First-principles data

With PET-OMat-S (machine-learned potential), we obtain for As on the Ge site (As_Ge) in Fe₄IrCoGe₂ (P-4m2) (1 in 8) a ΔE_sub of 0.54 eV.

Calculations on Cu on the Zn site (Cu_Zn) (site 2 of 3) in modified spinel Zn₂SiO₄ (1 in 8) with GGA-PBEsol yield a ΔE_sub of 2.26 eV.

Calculations on Zn on the Bi site (Zn_Bi) in Bi₂O₂Se (I4/mmm) (1 in 10) with PBEsol+D3 (remark: doubtful: it includes the strain energy of another functional's geometry) yield a ΔE_sub of 1.02 eV.

With vdW-DF-cx, we obtain for Si substituting for P (site 1 of 2) in NaYP2O7 (P21) (1 in 8) (remark: doubtful: it includes the strain energy of another functional's geometry) a ΔE_sub of 1.08 eV.